DFT results

Task: estimate the GGA-PBEsol result for ordered CdAl0.25Ga0.75AsS [R3m, no. 160].
Answer: formation energy -0.50 eV per atom

Q: What does r²SCAN give for a neutral Zr vacancy in Zr2PtPdGa2 [P-6m2] (36-atom cell, from the pure elements) (remark: doubtful)?
A: The formation energy is 2.23 eV.

Task: estimate the r²SCAN result for the (110) surface of CaLa5 [P4/mmm] (7.7 Å film).
Answer: work function 2.81 eV

Q: What does GGA-PBEsol give for a neutral Sc vacancy defect (Vac_Sc) in Sc6Al2N [Fm-3m, no. 225] (relative to the pure elements, supercell of 36 atoms)?
A: The formation energy is 2.15 eV.

Task: estimate the MACE-MPA-0 (machine-learned potential) result for YCo2In (001) [Pmma, no. 51] (21.2 Å slab).
Answer: surface energy 0.72 J/m²

Q: What does PET-OMat-S (machine-learned potential) give for Zn substituting for Cu in SrNiCuGa [R3m] (1 in 8)?
A: The substitution energy is -0.10 eV.

Q: What does GGA-PBEsol give for ordered Mg0.4Cd0.2Zn0.4Se (100) [I-4m2, no. 119] (8.2 Å slab)?
A: The ionization potential is 5.80 eV.

Q: What does BLYP give for Sr2Al3 [Cmcm] (remark: doubtful: it includes the strain energy of another functional's geometry)?
A: The formation energy is -0.44 eV per atom.